Q: What does r2SCAN+D3(BJ) give for a sheet of TaW2S4Se2 (Cm) (1 layer)?
A: The electronic density of states near the Fermi level (within about 0.2 eV) is 0.324 states/eV per atom.

Task: estimate the r2SCAN+SOC result for the (010) surface of ScTa2Ru (Immm) (9.0 Å film).
Answer: WF 4.4 eV

Q: What does HISS give for RhMg4Ca (Pmma)?
A: The electronic density of states near the Fermi level (within about 0.4 eV) is 0.421 states/eV per atom.

Task: estimate the SOGGA result for Al3NiRhIr (P3m1).
Answer: electronic density of states near the Fermi level (within about 0.4 eV) 0.496 states/eV per atom

Task: estimate the optPBE-vdW result for Au substituting for Rh in HfRh2Zn (Fm-3m) (1 in 16).
Answer: electronic density of states near the Fermi level (within about 0.4 eV) 0.438 states/eV per atom

Q: What does GAM give for Al5Zn2Ba (Immm)?
A: The electronic density of states near the Fermi level (within about 0.2 eV) is 0.299 states/eV per atom.

Q: What does PET-OMat-S (machine-learned potential) give for a (0001) slab of Sn3Ni2 (P6_3/mmc) (t_film = 18.5 Å)?
A: The specific surface energy is 0.7 J/m^2.

Q: What does vdW-DF2 give for a (010) slab of TiHfGe4 (Amm2) (t_film = 3.7 Å)?
A: The theoretical electronic band gap is 0.0 eV.

Task: estimate the GGA-PBEsol result for a (11-20) slab of NiCoFe3 (R3m) (t_film = 7.4 Å) (remark: not the ground state).
Answer: WF 4.2 eV

Task: estimate the HSE06+D3(BJ) result for a lead-on-indium substitution in Bi2In2Te5 (P-3m1) (1-in-8 replacement) (remark: doubtful: it includes the strain energy of another functional's geometry).
Answer: substitutional energy 0.1 eV

Task: estimate the HSE result for a thin (11-20)-oriented layer of AuLaAs (ca. 9 Å thick, in the ordered crystal's own setting, outermost Au sites occupied by Cu).
Answer: theoretical electronic band gap 0.0 eV

Task: estimate the HSE result for Y2Fe2CSn2 (C2/m).
Answer: theoretical electronic band gap 0.0 eV